First-principles data

With GGA-PBEsol, we obtain for Zn₄Sr₂Ba (Immm, #71) (remark: without LO-TO splitting) a highest optical phonon frequency at Γ of 150 cm⁻¹.
With GGA-PBEsol, we obtain for KTlPb2Br6 (R3) a directionally averaged hole effective mass (harmonic mean) of 0.398 m₀ and a median optical excitation energy of 5.096 eV.
Calculations on Ga₄Pd₃AuSr₂ (P-4m2, #115) with r²SCAN yield a density of 7.917 g/cc, a mean nearest-neighbour distance of 2.719 angstrom, an a of 4.473 angstrom, a unit-cell edge length c of 10.17 angstrom and a mean bond length between the Au site and its 4 nearest neighbours of 2.580 angstrom.
Calculations on C16H20Te2 (P-1) with r²SCAN+rVV10 yield a ΔH_f of -0.05 eV/atom.
Experiment gives CoB (Pnma) a Debye temperature of 696 K (calorimetric, low-temperature specific heat). Calculations on cobalt monoboride (CoB) (Pnma, #62) with PET-OMat-S (machine-learned potential) yield a G_VRH of 151.7 GPa, a polycrystalline Young's modulus (Hill) of 388.4 GPa, a Poisson's ratio from the Hill-averaged bulk and shear moduli of 0.280, a longitudinal wave speed c_L in a polycrystal of 8.161 km/s, a transverse acoustic velocity v_T in polycrystalline form of 4.511 km/s and a θ_D from the mean sound velocity of 755.7 K.
With DFT-LDA, we obtain for Ba2Zn7Al (P-4m2) a cell volume per atom of 20.3 Å^3/atom.
Calculations on B₈AsP₃Sb₄ (C2, #5) with GGA-PBEsol yield a cell volume per atom of 14.7 Å^3/atom.
Calculations on Al₄GaN₂P₃ (R3m, #160) with PET-MAD-S 1.6 (machine-learned potential) yield a cell volume per atom of 16.3 Å^3/atom.
Calculations on TiSiO4 (I41/a) (+1.5% uniaxial strain along [110]) with r²SCAN (remark: doubtful) yield a m_e* of 3.66 m₀.
With GGA-PBEsol, we obtain for Nb2CoAl4 (Cm) (spins ferromagnetic) a net spin moment of 0.06 Bohr magnetons per atom.
Calculations on NiCdO₂ (Pmmm, #47) (in the unit cell of MgNiO₂) with HSE yield a net spin moment of 0.00 Bohr magnetons per atom.
Calculations on Sn₄Au₄YLa₃ (C2/m, #12) with GGA-PBEsol yield a cell volume per atom of 25.0 Å^3/atom.
Calculations on CrVP (P-62m, #189) with PBEsol+DMFT yield a largest persistent d-electron local moment in the paramagnet of 0.232 μ_B, a maximum equal-time d-shell moment of 1.908 μ_B and an effective mass enhancement of 1.294.
With OFR2, we obtain for Pb₂SeS (P4/mmm, #123) (+3% [001]/[110] shear strain) a strain energy per atom of 1.406 meV per atom and a σ_shear of 0.551 GPa.
With PET-OMat-S (machine-learned potential), we obtain for Al₂Nb₄CN (P-31m, #162) a lowest Γ-point phonon frequency excluding acoustic modes (imaginary reported as negative) of 79.13 cm⁻¹.
Experiment gives GaRuMn2 (C1b, F-43m) a saturation moment per atom of 0.1 μB (cubic film). With SCAN, we obtain for GaRuMn₂ (P4/mmm, #123) (external pressure of 2 GPa) a net spin moment of 0.00 Bohr magnetons per atom.